Calculated properties

Compound  Symmetry  System  Theory  Remark  Result  experiment
Zr6CuSn  Pm-3, no. 200  -  LDA  -  density of states within about 0.2 eV of the Fermi level 0.739 states/eV per atom  -
Nd2MnReGa2  P-4m2  -  GGA-PBEsol  -  volume 21 Å³/atom  -
TaTiNb5Pd  Immm, no. 71  -2.4% uniaxial strain along [100]  BEEF-vdW  -  density of states within about 0.2 eV of the Fermi level 1.339 states/eV per atom; energy relative to the unstrained cell 3.821 meV/atom; uniaxial stress, positive in tension -2.937 GPa  -
Hg3MgS4  Amm2  -  SOGGA11  -  volume 28 Å³/atom  -
ScPt5As  P4/mmm, no. 123  -  MACE-MPA-0 (machine-learned potential)  -  bulk modulus 192 GPa  -
Sr4Sc2C  I41/amd, no. 141  -  MS-PBEl  doubtful: a missing or small moment may come from starting with too little spin, or none  density of states within about 0.4 eV of the Fermi level 1.899 states/eV per atom  -
selenium dioxide (SeO2)  P212121, no. 19  at 1 GPa  HSE06+D3  doubtful  electron effective mass 0.86 m_e  -
VIrRhCo  Pmmm, no. 47  at 4 GPa  r²SCAN  -  volume 12 Å³/atom  -
Fe2AuNi4  Imm2, no. 44  -  EAM (force field)  -  shear modulus (Hill average) 48.16 GPa; Young's modulus (Hill average) 129.5 GPa; Poisson's ratio (Hill average) 0.345; longitudinal speed of sound in a polycrystal 4.351 km/s; transverse speed of sound in a polycrystal 2.119 km/s; elastic Debye temperature 309.4 K  -
Pb5Te2I6  C2/m, no. 12  -  LDA  -  electron effective mass 0.47 m_e  -
MnFe2Pt2Ni5  P4mm  -  vdW-DF2  -  magnetic moment 1.2 μB/atom  -
beta-gallium selenide  -  +2% uniaxial strain along [11-20], other dimensions held  HSE06+D3  -  mean distance to the nearest neighbour 2.456 Å; shortest distance from Se to its first shell of neighbours 2.461 Å; longest distance from Se to its first shell of neighbours 2.474 Å  -
CrFe5In2  I4/mmm, no. 139  -  GGA-PBEsol  -  lowest optical phonon at the zone centre (negative if imaginary) 97.89 cm⁻¹  -
Lu2Mn2O3Se2  I4/mmm  -  GGA-PBEsol  not the ground state  elastic constant C13 49.37 GPa; elastic constant C33 105.0 GPa; elastic constant C44 19.91 GPa; largest spin moment on one atom 2.970 μB; Poisson's ratio (Hill average) 0.317; longitudinal speed of sound in a polycrystal 4.146 km/s  -
WMoN2  P-6m2, no. 187  -  PET-OMat-S (machine-learned potential)  -  shear modulus (Hill average) 130.9 GPa; Young's modulus (Hill average) 349.6 GPa; elastic constant C11 570.7 GPa; elastic constant C12 206.2 GPa; elastic constant C13 262.9 GPa; elastic constant C33 589.0 GPa  -
AlGaIn6N6Sb2  Cm, no. 8  on the lattice of AlGaIn6N6As2  HSE  -  computed band gap 0.0 eV  -
Ti2Ni4InGa  P4/mmm, no. 123  -  PET-OMat-S (machine-learned potential)  -  formation energy -0.3 eV/atom  -
MgLi2GeS4  I-42m  -  GGA-PBEsol  doubtful  lattice constant c 11.03 Å  -
tellurantimony (antimony(III) telluride)  -  +2.25% shear strain between [1-100] and [0001]  r²SCAN+D3(BJ)  -  computed band gap 0.3 eV  unstrained Sb2Te3 (R-3m): band gap = 0.3 eV (300 K)
Tl2LiTiCl6  P-3m1, no. 164  on the lattice of K2LiTiCl6  GGA-PBEsol  -  magnetic moment 0.1 μB/atom  -
KTlAu2I4  I222  -  PET-OMAD-S (machine-learned potential)  without LO-TO splitting  highest zone-center phonon 192 cm-1  -
SmAlH6  R-3m  -  r²SCAN  -  magnetic moment 0.6 μB/atom  -
RuCoCuAl  P4mm, no. 99  -  PET-OMat-S (machine-learned potential)  -  elastic constant C44 131.0 GPa; Poisson's ratio (Hill average) 0.334  -
Al2SnTe  I-42d, no. 122  -  TM  -  formation energy 0.0 eV/atom  -
Cd2PbSe2Te  P3m1, no. 156  -  MGGAC  -  electron effective mass 0.60 m_e  -
TaW4MoAs6  P3m1, no. 156  -  TPSS  -  density of states within about 0.4 eV of the Fermi level 0.979 states/eV per atom  -
BeHgGeSe4  I-4  -  r²SCAN  -  computed smallest direct gap 1.222 eV  -
potassium thiogallate (KGaS2)  C2, no. 5  -  r²SCAN  -  formation energy -1.2 eV/atom  -
Y2TiMoCSi2  Cm, no. 8  -  r²SCAN  -  formation energy -0.7 eV/atom  -
cubic double perovskite lead cobalt tungstate  -  -  HSE  -  magnetic moment 0.3 μB/atom  -
Fe3Co2  P-3m1  -  RPA@PBEsol  doubtful: it includes the strain energy of another functional's geometry  formation energy 0.2 eV/atom  -
LaIr2GaSi  I4mm, no. 107  -  rMS-RPBEl  -  volume 18 Å³/atom  -